Calculated properties

Q: What does r²SCAN give for an O atom (bonded to 2 In and 2 Zn; to 1 In and 3 Zn without the defect; 2.99 Å from the defect) at interstitial H (charge +1; as a hydroxyl; nearest metals Zn at 2.3 Å, Zn at 2.5 Å, In at 2.6 Å, In at 2.9 Å and Zn at 2.9 Å) in amorphous ternary oxide containing indium and zinc in a mole ratio of 1 to 3 (remark: such values missed their lab check; a learned potential made the glass; includes a lasting rearrangement of the glass)?
A: The ¹⁷O quadrupole coupling constant (C_Q) is -1.65 MHz and the asymmetry parameter of the nuclear quadrupole interaction is 0.04.

Q: What does r²SCAN give for an O atom (bonded to 3 Ga at 1.85 to 1.95 Å) (the lower in coupling of 2 such) in amorphous ternary oxide containing gallium and zinc in a mole ratio of 5 to 1 (defect-free, melt-quenched sample 8) (remark: such values missed their lab check; a learned potential made the glass)?
A: The ¹⁷O quadrupole coupling constant (C_Q) is 5.13 MHz and the asymmetry parameter of the nuclear quadrupole interaction is 0.18.

Q: What does LAK on r²SCAN geometries give for an O atom (bonded to 1 In and 2 Ga; 2.90 Å from the defect) at interstitial H (charge +1; as a hydroxyl; nearest metals Ga at 2.4 Å, Ga at 2.6 Å, Ga at 2.9 Å, Ga at 2.9 Å and In at 3.1 Å) in amorphous ternary oxide containing indium and gallium in a mole ratio of 1 to 5 (remark: such values missed their lab check; a learned potential made the glass; includes a lasting rearrangement of the glass)?
A: The ¹⁷O quadrupole coupling constant (C_Q) is 4.27 MHz.

Task: estimate the r²SCAN result for an O atom (bonded to 1 Ga and 3 Zn; 3.08 Å from the defect) at interstitial H (charge +1; as a hydroxyl; nearest metals Zn at 2.4 Å, Zn at 2.4 Å, Zn at 2.4 Å, Zn at 2.7 Å and Ga at 2.7 Å) in amorphous ternary oxide containing gallium and zinc in a mole ratio of 1 to 1 (remark: such values missed their lab check; a learned potential made the glass; the sign means little, as η is near 1).
Answer: ¹⁷O quadrupole coupling constant (C_Q) -2.89 MHz and asymmetry parameter of the nuclear quadrupole interaction 0.90

Task: estimate the r²SCAN result for an O atom (bonded to 2 Ga and 1 Zn; 3.06 Å from the defect) at an O vacancy (charge +2; the missing O was bonded to 1 Ga and 2 Zn; nearest metals Zn at 1.8 Å, Ga at 2.4 Å, Zn at 2.5 Å, Zn at 2.7 Å and Ga at 2.8 Å) in amorphous In-Ga-Zn oxide (In:Ga:Zn = 1:3:6) (remark: such values missed their lab check; a learned potential made the glass; includes a lasting rearrangement of the glass).
Answer: ¹⁷O quadrupole coupling constant (C_Q) 4.47 MHz and asymmetry parameter of the nuclear quadrupole interaction 0.21

Q: What does HSE06 on r²SCAN geometries give for an O atom (bonded to 3 Ga; 2.76 Å from the defect) at an O vacancy holding one H (charge -1; as H on metal; the missing O was bonded to 3 Ga; nearest metals Ga at 1.9 Å, Ga at 1.9 Å, Ga at 2.0 Å, Ga at 2.6 Å and Ga at 3.2 Å) in amorphous Ga2O3 (remark: such values missed their lab check; a learned potential made the glass; metals trap two of the electrons)?
A: The ¹⁷O quadrupole coupling constant (C_Q) is 5.87 MHz.

Task: estimate the HSE06 on r²SCAN geometries result for an O atom (bonded to 1 Ga and 1 Zn; to 2 Ga and 1 Zn without the defect; 1.50 Å from the defect) at interstitial H (charge -1; as a hydroxyl; nearest metals In at 2.3 Å, Ga at 2.5 Å, Ga at 2.6 Å, Ga at 2.7 Å and Zn at 3.0 Å) in amorphous In-Ga-Zn-O (In:Ga:Zn = 2:3:1) (remark: such values missed their lab check; a learned potential made the glass; metals trap two of the electrons, and in HSE06 such forms are almost never as stable as charge +1; includes a lasting rearrangement of the glass; the sign means little, as η is near 1).
Answer: ¹⁷O quadrupole coupling constant (C_Q) 3.33 MHz

Q: What does r²SCAN give for an O atom (neighbours Zn at 1.99 Å (which has 4 O), In at 2.14 Å (6 O), In at 2.21 Å (5 O), In at 2.44 Å (6 O); 2.55 Å from the defect) at an O vacancy holding one H (charge -1; as H on metal; the missing O was bonded to 1 In and 2 Zn; nearest metals Zn at 1.6 Å, Zn at 1.8 Å, In at 1.8 Å, In at 2.8 Å and Zn at 2.8 Å) in amorphous In-Ga-Zn-O (In:Ga:Zn = 1:1:4) (remark: such values missed their lab check; a learned potential made the glass; metals trap two of the electrons, and in HSE06 such forms are almost never as stable as charge +1)?
A: The ¹⁷O quadrupole coupling constant (C_Q) is 1.43 MHz and the asymmetry parameter of the nuclear quadrupole interaction is 0.42.